Computed values

| crystal | symmetry | method | remark | result |
|---|---|---|---|---|
| AgAlCr₄Se₈ | F4̄3m | r2SCAN | - | maximum local magnetic moment 2.93 μ_B; volume magnetization μ0M 0.46 T; energy of the lowest non-ferromagnetic order relative to the ferromagnetic state 2 meV per magnetic atom |
| Gd2Ni2O5 | C2/c | r2SCAN | - | maximum local magnetic moment 6.85 μ_B; volume magnetization μ0M 0.00 T; energy of the lowest non-ferromagnetic order relative to the ferromagnetic state -11 meV per magnetic atom |
| ZrMnPt₆ | P4/mmm | r2SCAN | - | maximum local magnetic moment 4.20 μ_B; volume magnetization μ0M 0.46 T; Fermi-level spin polarization magnitude 2 %; energy of the lowest non-ferromagnetic order relative to the ferromagnetic state 6 meV per magnetic atom |
| GdZnSi | P6̄m2 | r2SCAN | the magnetic order is undecided | maximum local magnetic moment 7.17 μ_B; volume magnetization μ0M 1.43 T; Fermi-level spin polarization magnitude 16 %; energy of the lowest non-ferromagnetic order relative to the ferromagnetic state 4 meV per magnetic atom |